Hf4CN3 in #139, neutral Vac_Hf center (next to 2 C and 4 N), 32-atom host supercell, chemical potentials taken from the elemental phases | PET-OMat-S (machine-learned potential) | E_form 3.56 eV
Sr4PtAu3As4 in P63/mmc, neutral O interstitial, 24-atom cell, from the pure elements | DFT (LDA) (remark: doubtful: it includes the strain energy of another functional's geometry) | E_form -2.94 eV
BaAgAs (barium silver arsenide) in #194, neutral Vac_As center, 24-atom host supercell, chemical potentials taken from the elemental phases | DFT (r2SCAN) | E_form 3.45 eV
intermetallic IrCoNiAl3 in #99, neutral Vac_Ni center, 24-atom host supercell, chemical potentials taken from the elemental phases | PET-OMat-S (machine-learned potential) | E_form 1.25 eV